First-principles data

| formula | system | theory | isotropic ¹⁷O hyperfine coupling a [MHz] | axial ¹⁷O hyperfine coupling b (A∥ = a + 2b) [MHz] | quadrupole coupling eQVzz/h of ¹⁷O [MHz] | net spin on the atom (in its Voronoi cell) [electrons] |
|---|---|---|---|---|---|---|
| monoclinic HfO₂ | pair made of a C-on-O substitution and a Sc-on-Hf substitution (C_O–Sc_Hf), charge 0, spin 1/2, on the O site with 3 Hf at a mean 2.08 Å, about C1 symmetry, nucleus: O with 1 C at 1.39 Å, 1 Sc at 2.11 Å and 2 Hf at 2.23 to 2.73 Å, 1.39 Å from the atom with the most spin | DD-PBE0 on HSE06 geometries | -12.6 | -18.6 | -8.02 | 0.112 |